Computed values

Crystal; Case; Method; Remark; Result
clean GaAs(110); "Si atom (in Cl3Si; bonded to 3 Cl, and to As of the surface) of reacted SiCl4 (split into Cl3Si (on As) and Cl (on Ga)), surface coverage 0.74 nm⁻²"; HSE06 ΔSCF on r2SCAN+rVV10 geometries; "its lab check passed, but had no case like this; other products may be lower"; Si 2p3/2 BE (vs. E_vac of the adsorbate-free surface, one-point calibration to experiment) 107.90 eV
a 5-layer stack of H-MoTe2 in AbA BcB AbA BcB AbA stacking; sites lettered from the bottom, anions in capitals; HSE06 on r2SCAN+rVV10 geometries; not checked against measurements; "CBM energy at 0.60 of the distance from Γ to K, referenced to the top-surface vacuum level -3.775 eV; layer 1 contribution to the CBM (layers counted from the bottom) 9 %; layer 2 contribution to the CBM (layers counted from the bottom) 22 %; layer 3 contribution to the CBM (layers counted from the bottom) 38 %; layer 4 contribution to the CBM (layers counted from the bottom) 22 %; layer 5 contribution to the CBM (layers counted from the bottom) 9 %"
amorphous InGaZnO_x (In/Ga/Zn molar ratio 1/3/2); "O atom (bonded to 1 In and 2 Zn; 3.05 Å from the defect) at an O vacancy (charge +2; the missing O was bonded to 1 In, 1 Ga and 1 Zn; nearest metals Zn at 2.4 Å, In at 2.9 Å, Ga at 3.2 Å, Ga at 3.3 Å and Ga at 3.4 Å)"; HSE06 on r2SCAN geometries; "such values missed their lab check; a learned potential made the glass"; NQCC C_Q for ¹⁷O 4.56 MHz
gas-phase dissociative ionization e⁻ + GaBr3(SMe2) → GaBr3⁺ + Me2S + 2 e⁻; -; ωB97M-V//ωB97X-D3(BJ); not checked against measurements; thermochemical reaction threshold ΔE(0 K) 11.48 eV
(021)-oriented NiSi2 surface; fluorite structure, unreconstructed, terrace ending in a whole Si-Ni-Si layer, vicinal to (111), second lowest-energy edge termination in PBEsol at midway chemical potentials, whose least coordinated atom is Ni with 4 neighbours, with 1 fewer Si atom per period than the crystal and its terraces would have; RPBE on rescaled PBEsol geometries; not checked against measurements; E_vac − E_F 4.32 eV
O vacancy decorated with 2 F near the interface of amorphous SiO2 on amorphous InGaZnO4 (model no. 2); z = 3.2 Å into amorphous InGaZnO4, with z = 0 at interface 1; hybrid DFT (HSE06); "one site in one model; a nearby site is lower; a lower state of another sort isn't counted; a lower structure may be missing; includes a wider rearrangement of the stack; not checked against measurements"; "energy released on binding 2 free F atoms, for E_F = E_VBM of amorphous InGaZnO4 5.05 eV; total energy gain from adding 2 free F atoms, with the Fermi level in the middle of the gap of amorphous InGaZnO4 7.67 eV"
a-InGaO (In:Ga = 1:2); "O atom (bonded to 2 In and 1 Ga; 2.62 Å from the defect) at interstitial H (charge -1; as H on metal; nearest metals In at 1.8 Å, In at 2.0 Å, Ga at 2.8 Å, In at 3.0 Å and In at 3.6 Å)"; DFT (r2SCAN); "such values missed their lab check; a learned potential made the glass; usually not the lowest form at this charge; includes a lasting rearrangement of the glass"; "NQCC C_Q for ¹⁷O 4.49 MHz; EFG asymmetry parameter η 0.61"
the reaction Rh(cod)Cp(g) + 35/2 HCHO(g) → Rh(s) + 35/2 CO(g) + 13 CH4(g); cod: 1,5-cyclooctadiene; ωB97M(2) with measured sublimation enthalpies; the same calculation in ωB97M-V missed its lab check; ΔH_rxn(298 K) -12.52 eV
hydroxylated m-ZrO2(-111) slab with 4.5 bridge-bonded OH per nm² of surface; "C atom (in C4H12NSi; bonded to 3 H and C; one of 2 alike) of the adsorbed product of the step O-H* + SiH2(NEt2)2 → O-SiH2(NEt2)* + HNEt2, surface coverage 0.75 nm⁻²"; r2SCAN+rVV10; the product may have lower forms; "internuclear distance of the carbon-hydrogen bond 1.09 Å; C–C bond length 1.52 Å; height relative to the topmost heavy atom of the surface before adsorption 2.2 Å"
interstitial H near the a-HfO2/a-InGaZnO4 interface; site in a-InGaZnO4 at 1.9 Å from interface no. 1, coordinated by 1 O in the +1 state and by 1 O in the -1 state; TASK; "one site in one model; one charge is only metastable; the glass itself may hold the carrier; the H stays a proton, with its electrons on the stack's own atoms; a charge may be bound only by the small cell; its depth differs with its charge; the same calculation in HSE06 missed its lab check"; (+1/0) charge transition level above the a-InGaZnO4 VBM 3.02 eV
Cu atom inserted into amorphous Sc2O3; in charge state +2, E_F = (E_VBM + E_CBM)/2, averaged over the most favourable site per cell; HSE06 on r2SCAN geometries; "not checked against measurements; a learned potential made the glass"; solution energy relative to an isolated Cu atom -1.91 eV
SiMe4 adsorbed on a free monolayer of h-BN; not dissociated, surface concentration 0.74E14 cm-2; ωB97M-V//r2SCAN+rVV10; not checked against measurements; E_slab+ads − E_slab − E_ads,free -0.37 eV